Relaxed structures from a DFT study of these cases:
- the Ta-F pair (Ta on Cu's site and F on Cu's site) in Cu (Fm-3m); 108-site supercell
- Ta on Cu's site in Cu (Fm-3m); 108-site supercell
- F on Cu's site in Cu (Fm-3m); 108-site supercell

They can include metastable forms, forms that only their symmetry keeps from distorting, and reference structures, such as a clean host or a free molecule. Many lattices were held, and may come from another functional. Learned potentials proposed many of the starting structures, and made any amorphous part.

A supercell with Ta in place of Cu and F in place of Cu (106 Cu, 1 F and 1 Ta atoms), relaxed in r2SCAN:
108
Lattice="0 0 10.7158 10.7158 0 0 0 10.7158 0" pbc="T T T"
Cu 0.014 0.026 0.003
Cu 1.798 1.798 0.003
Cu 5.362 1.782 0.001
Cu 8.973 1.817 0.002
Cu 0.013 3.594 0.003
Cu 3.567 3.576 0.003
Cu 7.15 3.574 0.001
Cu 5.343 5.346 0.003
Cu 1.787 5.356 0.003
Cu 8.927 5.376 0.002
Cu 3.549 7.131 0.003
Cu 7.114 7.119 0.005
Cu 10.711 7.148 -0.001
Cu 1.766 8.935 0.002
Cu 5.327 8.885 0.002
Ta 7.27 10.593 0.002
Cu 3.573 10.709 0.002
Cu 1.782 0.002 1.786
Cu 0.018 1.809 1.803
Cu 3.572 1.787 1.785
Cu 7.154 1.8 1.808
Cu 1.792 3.578 1.785
Cu 5.355 3.575 1.786
Cu 8.937 3.588 1.791
Cu 0.002 5.366 1.782
Cu 3.563 5.354 1.786
Cu 7.141 5.361 1.79
Cu 1.777 7.145 1.782
Cu 5.335 7.126 1.804
Cu 8.929 7.126 1.817
Cu 0.012 8.933 1.813
Cu 3.557 8.923 1.791
Cu 5.348 10.705 1.807
Cu 8.993 0.072 1.946
Cu 7.076 8.866 1.949
Cu 0.041 0.005 3.613
Cu 3.559 0.005 3.576
Cu 7.138 0.007 3.604
Cu 1.799 1.798 3.572
Cu 5.347 1.796 3.575
Cu 8.94 1.84 3.624
Cu 0.016 3.585 3.572
Cu 3.569 3.575 3.567
Cu 7.136 3.586 3.579
Cu 5.344 5.347 3.574
Cu 8.939 5.345 3.582
Cu 1.786 5.358 3.565
Cu 0.006 7.139 3.567
Cu 3.557 7.129 3.572
Cu 7.141 7.102 3.615
Cu 1.797 8.923 3.581
Cu 5.306 8.918 3.624
Cu 8.944 8.917 3.596
Cu 1.806 0.006 5.356
Cu 5.343 0.01 5.36
Cu 8.94 0.008 5.36
Cu 0.025 1.806 5.357
Cu 3.57 1.797 5.357
Cu 7.131 1.802 5.361
Cu 1.797 3.58 5.355
Cu 5.344 3.574 5.358
Cu 8.939 3.599 5.356
Cu 3.562 5.348 5.356
Cu 7.138 5.338 5.357
Cu 0.016 5.357 5.354
Cu 1.785 7.13 5.354
Cu 5.338 7.12 5.357
Cu 8.947 7.125 5.356
Cu 0.019 8.916 5.356
Cu 3.545 8.921 5.357
Cu 7.138 8.92 5.36
Cu 0.047 0.005 7.102
Cu 3.558 0.005 7.141
Cu 7.141 0.004 7.119
Cu 1.8 1.799 7.141
Cu 5.347 1.795 7.144
Cu 8.943 1.844 7.092
Cu 0.02 3.585 7.14
Cu 3.57 3.574 7.148
Cu 7.136 3.587 7.14
Cu 5.343 5.346 7.141
Cu 8.941 5.34 7.128
Cu 1.789 5.354 7.146
Cu 0.012 7.134 7.142
Cu 3.556 7.126 7.14
Cu 7.142 7.096 7.1
Cu 1.802 8.921 7.13
Cu 5.301 8.916 7.093
Cu 8.949 8.913 7.116
Cu 9.008 0.088 8.76
Cu 7.06 8.851 8.758
Cu 1.784 0.005 8.933
Cu 0.025 1.815 8.917
Cu 3.572 1.786 8.934
Cu 7.156 1.798 8.911
Cu 1.795 3.578 8.934
Cu 5.355 3.574 8.934
Cu 8.938 3.59 8.927
Cu 0.008 5.359 8.934
Cu 3.563 5.351 8.933
Cu 7.139 5.361 8.93
Cu 1.782 7.138 8.935
Cu 5.329 7.12 8.916
Cu 8.937 7.105 8.886
Cu 0.033 8.926 8.89
Cu 3.554 8.921 8.928
Cu 5.35 10.702 8.913
F 8.657 9.149 10.59

A supercell with Ta in place of Cu and F in place of Cu (106 Cu, 1 F and 1 Ta atoms), relaxed in r2SCAN:
108
Lattice="0 0 10.7158 10.7158 0 0 0 10.7158 0" pbc="T T T"
F 2.973 0 0
Ta 7.158 0 0
Cu 10.665 0 0
Cu 1.747 1.847 0
Cu 5.324 1.819 0
Cu 8.967 1.847 0
Cu 0.011 3.606 0
Cu 3.563 3.589 0
Cu 7.153 3.589 0
Cu 1.793 5.358 0
Cu 5.361 5.358 0
Cu 8.937 5.358 0
Cu 0.011 7.11 0
Cu 3.563 7.127 0
Cu 7.153 7.127 0
Cu 1.747 8.869 0
Cu 5.324 8.897 0
Cu 8.967 8.869 0
Cu 1.747 0 1.847
Cu 5.324 0 1.819
Cu 8.967 0 1.847
Cu 0.005 1.8 1.8
Cu 3.571 1.816 1.816
Cu 7.147 1.831 1.831
Cu 1.79 3.582 1.798
Cu 5.35 3.583 1.793
Cu 8.938 3.593 1.805
Cu 0.01 5.358 1.797
Cu 3.57 5.358 1.79
Cu 7.141 5.358 1.792
Cu 1.79 7.134 1.798
Cu 5.35 7.133 1.793
Cu 8.938 7.123 1.805
Cu 0.005 8.916 1.8
Cu 3.571 8.899 1.816
Cu 7.147 8.884 1.831
Cu 0.011 0 3.606
Cu 3.563 0 3.589
Cu 7.153 0 3.589
Cu 1.79 1.798 3.582
Cu 5.35 1.793 3.583
Cu 8.938 1.805 3.593
Cu 0.007 3.581 3.581
Cu 3.571 3.585 3.585
Cu 7.14 3.594 3.594
Cu 1.791 5.358 3.578
Cu 5.352 5.358 3.578
Cu 8.935 5.358 3.585
Cu 0.007 7.134 3.581
Cu 3.571 7.13 3.585
Cu 7.14 7.122 3.594
Cu 1.79 8.917 3.582
Cu 5.35 8.923 3.583
Cu 8.938 8.911 3.593
Cu 1.793 0 5.358
Cu 5.361 0 5.358
Cu 8.937 0 5.358
Cu 0.01 1.797 5.358
Cu 3.57 1.79 5.358
Cu 7.141 1.792 5.358
Cu 1.791 3.578 5.358
Cu 5.352 3.578 5.358
Cu 8.935 3.585 5.358
Cu 0.011 5.358 5.358
Cu 3.57 5.358 5.358
Cu 7.14 5.358 5.358
Cu 1.791 7.138 5.358
Cu 5.352 7.138 5.358
Cu 8.935 7.131 5.358
Cu 0.01 8.919 5.358
Cu 3.57 8.926 5.358
Cu 7.141 8.924 5.358
Cu 0.011 0 7.11
Cu 3.563 0 7.127
Cu 7.153 0 7.127
Cu 1.79 1.798 7.134
Cu 5.35 1.793 7.133
Cu 8.938 1.805 7.123
Cu 0.007 3.581 7.134
Cu 3.571 3.585 7.13
Cu 7.14 3.594 7.122
Cu 1.791 5.358 7.138
Cu 5.352 5.358 7.138
Cu 8.935 5.358 7.131
Cu 0.007 7.134 7.134
Cu 3.571 7.13 7.13
Cu 7.14 7.122 7.122
Cu 1.79 8.917 7.134
Cu 5.35 8.923 7.133
Cu 8.938 8.911 7.123
Cu 1.747 0 8.869
Cu 5.324 0 8.897
Cu 8.967 0 8.869
Cu 0.005 1.8 8.916
Cu 3.571 1.816 8.899
Cu 7.147 1.831 8.884
Cu 1.79 3.582 8.917
Cu 5.35 3.583 8.923
Cu 8.938 3.593 8.911
Cu 0.01 5.358 8.919
Cu 3.57 5.358 8.926
Cu 7.141 5.358 8.924
Cu 1.79 7.134 8.917
Cu 5.35 7.133 8.923
Cu 8.938 7.123 8.911
Cu 0.005 8.916 8.916
Cu 3.571 8.899 8.899
Cu 7.147 8.884 8.884

A supercell with Ta in place of Cu and F in place of Cu (106 Cu, 1 F and 1 Ta atoms), relaxed in r2SCAN:
108
Lattice="0 0 10.7158 10.7158 0 0 0 10.7158 0" pbc="T T T"
Cu 0.01 -0.001 -0.001
Cu 1.795 1.789 0.009
Cu 5.305 1.833 0.012
Cu 0.02 3.589 0.002
Cu 3.548 3.599 0.002
Cu 7.144 3.585 0.001
Cu 1.787 5.359 0.005
Cu 5.354 5.364 0.001
Cu 8.936 5.372 0.012
Cu 0.027 7.123 0.004
Cu 3.553 7.127 0.006
Cu 7.145 7.141 0.001
Cu 1.789 8.928 0.003
Cu 5.318 8.888 -0.001
Cu 8.978 8.875 0.015
Cu 3.567 10.715 -0.001
Cu 1.785 -0.001 1.788
Cu 8.979 0.002 1.823
Cu 0.015 1.798 1.793
Cu 3.555 1.801 1.801
Cu 7.145 1.833 1.824
Cu 1.781 3.583 1.794
Cu 5.342 3.596 1.797
Cu 8.942 3.586 1.793
Cu 0.009 5.358 1.796
Cu 3.56 5.364 1.797
Cu 7.143 5.362 1.787
Cu 1.788 7.138 1.798
Cu 5.345 7.133 1.797
Cu 8.944 7.128 1.805
Cu 0.021 8.919 1.801
Cu 3.558 8.918 1.797
Cu 7.142 8.886 1.827
Cu 5.312 10.714 1.824
Cu 0.02 0.004 3.594
Cu 1.789 1.792 3.571
Cu 5.335 1.798 3.572
Cu 8.944 1.796 3.577
Cu 0.005 3.574 3.58
Cu 3.557 3.581 3.578
Cu 7.142 3.595 3.587
Cu 1.78 5.359 3.583
Cu 5.346 5.362 3.576
Cu 8.937 5.363 3.572
Cu 0.006 7.138 3.582
Cu 3.565 7.14 3.577
Cu 7.143 7.126 3.591
Cu 1.786 8.924 3.579
Cu 5.344 8.919 3.582
Cu 8.943 8.913 3.575
Cu 3.55 10.714 3.59
Cu 7.146 10.711 3.564
Cu 0.025 1.789 5.35
Cu 7.097 1.777 5.3
Cu 8.947 3.604 5.33
Cu 8.94 10.69 5.336
Cu 3.56 1.789 5.354
Cu 1.78 3.575 5.365
Cu 5.345 3.579 5.354
Cu 0.006 5.355 5.366
Cu 3.563 5.357 5.356
Cu 7.143 5.357 5.353
Cu 1.783 7.139 5.358
Cu 5.352 7.137 5.352
Cu 8.937 7.138 5.355
Cu 0.01 8.924 5.361
Cu 3.564 8.923 5.354
Cu 7.144 8.93 5.353
Cu 1.785 10.711 5.36
Cu 5.354 10.712 5.357
F 8.562 1.865 6.941
Cu 1.779 1.788 7.139
Cu 5.329 1.795 7.131
Cu 0.017 3.582 7.145
Cu 3.564 3.578 7.139
Cu 7.113 3.633 7.131
Cu 1.796 5.364 7.141
Cu 5.343 5.364 7.136
Cu 8.942 5.358 7.137
Cu 0.012 7.136 7.139
Cu 3.571 7.135 7.138
Cu 7.147 7.123 7.12
Cu 1.799 8.908 7.139
Cu 5.34 8.907 7.126
Cu 8.95 8.917 7.128
Cu 0.037 10.702 7.124
Cu 3.55 10.71 7.124
Cu 7.121 10.675 7.153
Cu 1.785 -0.001 8.928
Cu 5.314 0.003 8.885
Cu 0.021 1.796 8.923
Cu 3.555 1.798 8.921
Cu 7.14 1.836 8.908
Cu 1.784 3.577 8.925
Cu 5.347 3.583 8.922
Cu 8.95 3.612 8.945
Cu 0.013 5.356 8.924
Cu 3.564 5.359 8.928
Cu 7.148 5.362 8.93
Cu 1.79 7.135 8.929
Cu 5.349 7.131 8.92
Cu 8.949 7.129 8.919
Cu 0.019 8.916 8.92
Cu 3.56 8.918 8.922
Cu 7.156 8.881 8.889
Cu 8.992 10.701 8.895
Ta 7.15 0.002 10.711
Cu 8.974 1.826 10.701
